hydroxylated α-Al2O3(0001), with 15.3 bridging OH per nm², band of the O-H stretch of hydrogen-bonded OH bonded to two Al and Hf (2 modes per cell) at the reacting site after the step O-H* + HfCl4 → O-HfCl3* + HCl, 1.4 nm² cell / r2SCAN+rVV10 (remark: the product may have lower forms) / average length of the stretching bonds 0.986 angstrom / longitudinal interatomic force constant (Cartesian IFC) of the bond 38.9 eV/Å² / H···O hydrogen-bond length 2.03 angstrom
SiO2(101) (α-cristobalite, 4.9 single silanols/nm²), band of the antisymmetric C-H stretch of CH3 bonded to C (2 modes per cell) at the reacting site after the step O-H* + Si(nPr)Cl3 → O-Si(nPr)Cl2* + HCl, 1.6 nm² cell / GGA-PBEsol (remark: the product may have lower forms) / average length of the stretching bonds 1.103 angstrom
otherwise H-covered Si(110), band of the Si-H stretch of SiH bonded to Si (one mode per cell) at the reacting site after the step SiH2Cl* → SiH* + HCl(g) (at two bonded surface atoms (Si-SiH2Cl and Si-H)), 1.3 nm² cell / rev-vdW-DF2 (remark: the product may have lower forms) / average length of the stretching bonds 1.539 angstrom
β-Si3N4(0001) with 6.0 NH2 and 6.0 NH per nm², band of the C-C stretch of CH bonded to two C and Hf (the higher in wavenumber of 2 such; 2 modes per cell) at the reacting site after the step N-H* + HfCp(NMe2)3 → N-Hf(C5H5)(NMe2)2* + HNMe2, 1.5 nm² cell / rev-vdW-DF2 (remark: the product may have lower forms) / average length of the stretching bonds 1.420 angstrom
otherwise uncovered (001) face of germanium in its 2×1 reconstruction, band of the Ge-H stretch of GeH bonded to three Ge (one mode per cell) at the reacting site before the step I* + H* → HI(g) (at facing atoms of two dimer rows (Ge-I and Ge-H)), 2.6 nm² cell / GGA-PBEsol / average length of the stretching bonds 1.546 angstrom
OH/H2O-terminated AlN(0001) (3:1 ratio, all surface Al atoms capped), band of the O-H stretch of hydrogen-bonded OH2 bonded to Al (the highest in wavenumber of 6 such; one mode per cell), 1.0 nm² cell / rev-vdW-DF2 (remark: the slab has an unscreened polarization field) / average length of the stretching bonds 1.005 angstrom
hydroxylated monoclinic HfO2(-111) with terminal and bridging OH densities of 2.3 and 2.3 nm⁻² respectively, band of the antisymmetric Hf-O stretch of O bonded to three Hf (mixed with the skeletal bend at Hf bonded to Cl and six O; one mode per cell) at the reacting site before the step O-H* + O-HfCl3* → (O)2HfCl2* + HCl (earlier: HfCl4 binds at O-H and loses Cl as HCl), 1.3 nm² cell / rev-vdW-DF2 / average length of the stretching bonds 2.030 angstrom